Calculated properties

| Formula | System | Method | Remark | Infrared intensity (per cell, field normal to the surface) [km/mol] |
|---|---|---|---|---|
| α-cristobalite SiO2(101) surface with 4.9 single silanol groups per nm² | band of the Si-O stretch of O bonded to Hf and Si (mixed with the Hf-O stretch of O bonded to Hf and Si; one mode per cell) at the reacting site before the step O-HfI3* + NH3 → O-HfI2(NH2)* + HI (earlier: HfI4 binds at O-H and loses I as HI), 1.6 nm² per periodic cell | rev-vdW-DF2 | not checked against measurements | 400 |